DFT results

Within DFT-r2SCAN, the (10-11) face of zeta-V4C3 (7.5 Å thin film) is found to have a calculated E_gap of 0.00 eV.
A film with its surfaces parallel to the (110) planes of PtTi (thickness ≈ 8 Å, Ni substituted for the outermost Pt) was studied in DFT-r2SCAN, where its calculated E_gap equals 0.00 eV.